Calculated properties

amorphous In-Ga-Zn oxide (In:Ga:Zn = 3:2:1), Ga atom (bonded to 4 O at 1.81 to 1.90 Å), defect-free, quenched sample 7 / LAK on r2SCAN geometries (remark: such values missed their lab check; a learned potential made the glass; the sign means little, as η is near 1) / gallium-71 quadrupolar coupling C_Q: 13.3 MHz
silanol-terminated SiO₂(101) in the α-cristobalite structure, αOH = 4.9 OH/nm² (single silanols only), reaction O-As(OEt)2* + Sb(SiMe3)3 → O-As(OEt)(Sb(SiMe3)2)* + SiMe3(OEt) (ligand swap with a co-reactant; following O-H* + As(OEt)3 → O-As(OEt)2* + EtOH; the grafted As is bonded to one O of the surface), surface supercell of 1.63 nm² / r2SCAN+rVV10 / Bader charge on the reacting As atom in the transition state: 1.82 e / Bader charge on the reacting O atom in the transition state: -1.30 e / Bader charge on the reacting Sb atom in the transition state: -0.57 e / Bader charge on the reacting Si atom in the transition state: 2.75 e
loss of one I atom from adsorbed MoO₂I₂ to the surface, forming MoO₂I* and I*, on Si-terminated Mo₅Si₃(110) / rev-vdW-DF2 (remark: this method puts whole depositions too far uphill) / ΔE_rxn (species adsorbed separately): -0.78 eV
H-saturated 3C-SiC(001) (2×1) surface, neutral Sn atom on Si's site, surface supercell of 1.52 nm² / r2SCAN+rVV10 (remark: this method missed its lab check) / layer-9-to-top-layer segregation energy, negative values favour segregation: -1.42 eV / energy of the atom in the third layer between the dimer rows relative to the ninth layer: -0.20 eV / segregation energy from the ninth to the third atomic layer (under a dimer row), negative if favourable: -0.03 eV
(111) face of bare silver, ordered monolayer of the carboxylic acid C3H6O2 (R-COOH → RCOO* + ½ H2, R = ethyl), packing density 4.63 molecules/nm², 1 per supercell / optB88-vdW on rev-vdW-DF2 geometries (remark: this kind of calculation missed its lab check; such changes were mostly too negative; noisy by about 0.05 eV) / ΔΦ: -0.13 eV
the reaction SiH3N(CH3)2* → SiH2N(CH3)2* + H* on Si-terminated tetragonal WSi2(112) precovered with 8.0 Cl per nm², 1.24 nm² cell / harmonic transition-state theory on RPBE//rev-vdW-DF2 (remark: the surface itself rearranges; the layer has a lower arrangement that the search missed; may include a further rebuilding of the surface; may be too fast, as any rise to the separated fragments isn't counted; the reactant is unbound in this method, so this means little) / lg(k_fwd/s⁻¹) at 200 °C: -12.9 / lg(k_fwd/s⁻¹) at 300 °C: -8.6 / lg(k_fwd/s⁻¹) at 400 °C: -5.6
wurtzite Al₀.₈₆Sc₀.₁₄N(0001) film sandwiched between two Ta(111) electrodes under short-circuit boundary conditions, 8 cation monolayers, alloy ordered with zigzag chains of the minor cation, misfit taken up by straining the bcc Ta, atomically abrupt interfaces, no domain walls / LDA on r2SCAN+rVV10 geometries (remark: the same calculation in r2SCAN+rVV10 missed its lab check; an electrode reconstructed; includes any change in the interface's bonding) / n-type Schottky barrier for P away from the electrode relative to P toward it: 0.12 eV
ordered Hf₀.₅Zr₀.₅O₂ in Pc, antimony substituting for hafnium, polar orthorhombic phase, Hf and Zr in alternate (001) planes, charge 0, spin 1/2, about C1 symmetry, nucleus: O with 2 Zr at 2.11 to 2.23 Å, 1 Hf at 2.19 Å and 1 Sb at 2.33 Å, 2.33 Å from the atom with the most spin / hybrid DFT (HSE06) (remark: this charge is never the stable one) / p-orbital spin population in the atom's PAW sphere: 0.072 electrons
thermal ALD of CuAl2 on Al/Cu-terminated θ-CuAl2(101) from Cu(acac)2, then Al(CH3)3, then H2, doses: 10 Pa for 2 s then 100 Pa for 10 s then 100 Pa for 10 s, with 5 s purges, acac: acetylacetonate / a mean-field microkinetic model on r2SCAN+rVV10//rev-vdW-DF2 (worse than guessing on published processes) (remark: this model missed its lab check; growth from the precursor alone may be false; the precursor already loosens a ligand as it lands; the model has no sink for the precursor's carbon, so any that stays limits growth; saturation is unsure, as dense layers rebuild the surface; no growth of CuAl2, with solid Al2O3 favoured; that may be false, as this functional puts deposition too far uphill) / net per-cycle Al growth at 100 °C: 0.00 atoms/nm² / net per-cycle Cu growth at 100 °C: 0.00 atoms/nm²
bare (0001)-oriented β-Si₃N₄ surface, C atom (in C5H5; bonded to H and 2 C; one of 4 alike) of reacted MgCp2 (split into C5H5Mg (on N and Si) and C5H5 (on Si)), coverage 0.67 × 10¹⁴ cm⁻² / PBEsol ΔSCF on r2SCAN+rVV10 geometries (remark: not checked against measurements; the surface is metastable, as it has a lower form; other products may be lower) / shift in carbon 1s binding energy from that of carbon bonded to H, 2 C and Mg in gaseous bis(cyclopentadienyl)magnesium: -0.43 eV
tetragonal ZrO₂:Mg,W (P42/nmc, 3.12% Mg and 3.12% W relative to all cations), σ = 0, single SQS configuration, Zr₃₀MgWO₆₄ / DFT (r2SCAN) (remark: the same calculation in r2SCAN+rVV10 missed its lab check) / energy difference from the polar Pca2_1 phase, E − E(Pca2_1): 16.1 meV per formula unit
amorphous phase of In-Ga-Zn-O with 2:3:1 cation stoichiometry, O atom (bonded to 3 In and 1 Zn; 3.75 Å from the defect) at an O vacancy with one H 6.0 Å away (charge -1; as H on metal; the missing O was bonded to 1 In and 2 Ga; the metals nearest to the vacant site are In at 2.0 Å, Zn at 2.3 Å, Ga at 2.5 Å, Ga at 3.0 Å and In at 3.1 Å) / DFT (r2SCAN) (remark: such values missed their lab check; a learned potential made the glass; it may ionize in a larger cell; metals trap two of the electrons, and in HSE06 such forms are almost never as stable as charge +1) / ¹⁷O quadrupolar coupling constant C_Q: -2.63 MHz / EFG asymmetry parameter η: 0.56
ordered AlSb₀.₇₅As₀.₂₅ in P4̄3m, yttrium substituting for aluminum, chemically ordered alloy, elemental reservoirs (Δμi = 0 for all species) / r2SCAN+rVV10 with HSE06 band edges (remark: not checked against measurements) / midgap formation energy: -0.37 eV / equilibrium charge state for a mid-gap Fermi level: 0.00 e
monoclinic hafnium oxide in P2₁/c, silicon substituting for hafnium neighboring tungsten substituting for hafnium, spin-polarized, total moment 1 μB at charge state +1 and 2 μB at charge state 0, not the lowest-energy structure but a metastable one at charge state +1 / DFT (r2SCAN) (remark: the carrier changes its orbital on the way; the host also self-traps holes; such barriers missed their lab check, and real ones can be far lower) / Marcus hole-capture barrier, q = 0: 1.00 eV
Al(N(CH3)2)3 adsorbed on Al-terminated RuAl(100) precovered with 1.9 chd per nm², 1.61 nm² cell, chd: 1,3-cyclohexadiene / optB88-vdW//rev-vdW-DF2 (remark: the same calculation in rev-vdW-DF2 missed its lab check on clean surfaces) / adsorption energy, with more negative values meaning stronger binding: -1.59 eV / shift in adsorption energy vs. the clean surface (positive if weaker): 1.47 eV
amorphous gallium zinc oxide with an atomic Ga:Zn ratio of 1:1, O atom (bonded to 1 Ga and 2 Zn; 3.03 Å from the defect) at an O vacancy (charge +2; the missing O was bonded to 2 Ga and 1 Zn; nearest metals Ga at 2.0 Å, Ga at 2.1 Å, Zn at 2.5 Å, Ga at 3.3 Å and Ga at 3.4 Å) / LAK on r2SCAN geometries (remark: such values missed their lab check; a learned potential made the glass; the sign means little, as η is near 1) / ¹⁷O quadrupolar coupling constant C_Q: 3.92 MHz